The point defect Al_Ge (site 5 of 5) in Ge13Si (R3, No. 146) (1 in 52) was studied in r2SCAN, where its unit-cell parameter a equals 10.59 Å, its c lattice constant equals 9.800 Å, its doped-site bond distance d_avg, averaged over the 4 nearest neighbours equals 2.452 Å and its change in average atomic volume equals 0.206 %. The point defect Ta_Ti in Ti2Rh5Si (Pbam, No. 55) (25% Ta) was studied in r2SCAN, where its unit-cell parameter a equals 5.384 Å, its b-axis length equals 10.48 Å, its c lattice constant equals 3.930 Å, its doped-site bond distance d_avg, averaged over the 12 nearest neighbours equals 2.731 Å and its change in average atomic volume equals 1.254 %. Within HSE06, RbBeI3 (C2/m, No. 12) is found to have a unit-cell parameter a of 12.93 Å, a b-axis length of 10.25 Å and a c lattice constant of 6.284 Å. SnHg3S4 (I-42m, No. 121) was studied in HSE06, where its unit-cell parameter a equals 6.072 Å, its c lattice constant equals 12.10 Å, its volumetric mass density equals 6.319 g/cc, its mean nearest-neighbor separation equals 2.602 Å and its mean bond length at the Hg site for 4-fold coordination equals 2.581 Å.